Calculated properties

Sn₄SSeTe₂ (Pm); r2SCAN+rVV10; mean bond length at the Sn site for 3-fold coordination: 2.839 Å